DFT results

Crystal; System; Functional; Remark; Result
pristine (100) surface of TiN; "reaction [C5H4N]* + Mo(cht)(CO)3 → [C5H4N]Mo(cht)(CO)2* + CO (Mo(cht)(CO)3 = tricarbonyl(cycloheptatriene)molybdenum) at a full inhibitor layer of pyridine (bound by pyridine → C5H4N* + ½ H2; 4.5 per nm²), in-plane cell area 1.78 nm²"; rev-vdW-DF2//r2SCAN+rVV10; "not checked against measurements; from a constrained structure, not a true saddle; its electronic state is in doubt"; activation barrier (from the adsorbed state) 5.84 eV
clean Cu(111); "reaction [C5H4N]* + HfCp2Me2 → Me* + [C5H4N]Hf(C5H5)2Me* (HfCp2Me2 = bis(cyclopentadienyl)dimethylhafnium) at a full inhibitor layer of pyridine (bound by pyridine → C5H4N* + ½ H2; 4.7 per nm²), less one molecule per cell,, in-plane cell area 1.48 nm², pressure of the gas 10 Pa"; transition-state theory on optB88-vdW//r2SCAN+rVV10; "not checked against measurements; an unconfirmed saddle; with estimated vibrations"; log10 of the rate constant of the reaction from the adsorbed state in s⁻¹ (250 °C) -12.0